## elementary step Al(N(CH$_3$)$_2$)Br$_2$* ⟶ AlBr$_2$* + N(CH$_3$)$_2$* on Al/Sc-terminated Al$_3$Sc(111)
RPBE//rev-vdW-DF2 results
remark: this method puts whole depositions too far uphill
Δ$_r$E for separately adsorbed species: 0.21 eV